Simulation summary

Compound	Space group	Case	Theory	Remark	Result
Mo₂WVSi₈	Cmm2	-	r2SCAN+rVV10+SOC	-	DOS within ~0.4 eV of E_F 0.250 states/eV per atom
InGa4Sb5	Imm2	-	r2SCAN	-	heat of formation -0.22 eV atom⁻¹
Al₂Nb₂Ti₃C₃	R3̄m	neutral nitrogen interstitial, 40-atom host supercell, chemical potentials taken from the elemental phases	optB88-vdW	doubtful: it includes the strain energy of another functional's geometry	ΔE_f -0.74 eV
NiBaO₃	P6₃mc	substitutional cadmium impurity at the nickel site, 1/6 substitution	r2SCAN	doubtful	substitution energy E_sub 3.52 eV